Calculated properties

## monoclinic C₁₆H₁₂N₈PdPtS₄ (space group C2/m, no. 12)
r2SCAN+rVV10 results
distance between the nearest carbon and hydrogen atoms: 1.09 angstrom
distance between the nearest carbon and nitrogen atoms: 1.15 angstrom
C–C nearest-neighbor distance: 1.38 angstrom
distance between the nearest carbon and sulfur atoms: 1.73 angstrom
distance between the nearest platinum and carbon atoms: 1.96 angstrom
distance between the nearest palladium and sulfur atoms: 2.31 angstrom

## monoclinic C₁₃H₁₄ClNO₂S₂ (space group P2₁, no. 4)
r2SCAN+rVV10 results
magnitude of the Cl quadrupole coupling constant: 67.6 MHz
highest Cl NQR frequency: 33.9 MHz

## monoclinic TiSiTe₆ (space group C2/m, no. 12)
r2SCAN+rVV10 shifted to the HSE06 gap results
long-wavelength refractive index: 4.86
ε∞: 23.7
index of refraction at 589 nm: 3.76
static electronic birefringence: 2.229
Δn at 589 nm: 1.035
lowest photon energy with direct absorption coefficient α_dir ≥ 1 μm⁻¹: 0.76 eV

## cubic Rb₄Mg₃SnCl₁₂ (space group Im3̄m, no. 229)
r2SCAN+rVV10 results
mean Bader atomic volume of rubidium: 28.7 Å^3
mean Bader atomic volume of magnesium: 5.5 Å^3
mean Bader atomic volume of tin: 19.3 Å^3
mean Bader atomic volume of chlorine: 32.0 Å^3